GGA-PBEsol gives randomly located carbon interstitial defects (C_i) in nickel monosilicide in #62 (12.0 per 100 lattice sites, begun on the site that a learned potential chose) (remark: the interstitials may not be on their most stable site; the lattice partly rebuilt itself on relaxing; a cell changed shape, which a film might not allow) a change in energy per interstitial if begun instead on the site that a DFT search chose of -0.04 eV.
r2SCAN on PBEsol geometries gives randomly located oxygen interstitial defects (O_i) in titanium disilicide in #63 (6.1 per 100 lattice sites) (remark: the interstitials may not be on their most stable site) a change in energy per interstitial if begun instead on the site that a later DFT search found of -0.13 eV.